Calculations on the reaction Ta(NMe2)5 → Ta(NMe2)4* + NMe2* (Ta(NMe2)5 = pentakis(dimethylamido)tantalum) at a full inhibitor layer of bis(dimethylamino)dimethylsilane (bound by SiMe2(NMe2)2 → SiC6H17N2* + ½ H2; 1.9 per nm²) on bare Ru(0001) (1.57 nm² cell) with optB88-vdW//r2SCAN+rVV10 (remark: not checked against measurements; an unconfirmed saddle; the inhibitors move aside, over an unknown barrier) yield a ΔETS (vs. separated reactants) of 1.72 eV, an activation barrier from the adsorbed state of 2.64 eV and a TS energy on the inhibited surface relative to that on the uninhibited surface, each at its best site of 3.26 eV.